* ZrSc₂N₂ [Immm]: TM volume 14.2 A^3/atom
* ordered Mg₀.₅Zn₀.₅O [P4̄m2], -2% uniaxial strain along [001]: DFT-PBEsol volume 11.8 A^3/atom